DFT results

compound  space group  case  theory  remark  result
α-Al2O3  -  gallium–nitrogen complex (GaAl–NO), most stable configuration of each charge state  DD-r²SCAN  not checked against measurements  relaxation volume (charge 0) 5.1 Å³
4H-SiC  P63mc  Be on Si's site next to Sc on Si's site, in its lowest form at each charge  HSEsol  not checked against measurements  relaxation volume (charge 0) 6.2 Å³; slope of the formation energy with tensile biaxial strain in the (001) plane (charge 0) -143 meV/%; slope of the formation energy with tensile strain under uniaxial stress along [100] (charge 0, minimum over orientations) -134 meV/%; slope of the formation energy with tensile strain under uniaxial stress along [100] (charge 0, maximum over orientations) 85 meV/%